DFT results

| Crystal | Space group | System | Functional | Calculated band gap [eV] |
|---|---|---|---|---|
| hexagonal Mg3ZnO4 | P-6m2, #187 | -0.75% biaxial strain in the (0001) plane | PBEsol+D3(BJ) | 2.4 |
| cubic In4SbBi3 | P-43m, #215 | - | DFT (PBEsol) | 0.0 |
| La3Cu2 | Fmmm | - | hybrid DFT (HSE06) | 0.0 |
| monoclinic Ti2Ni2Pd | C2/m, #12 | - | hybrid DFT (HSE06) | 0.0 |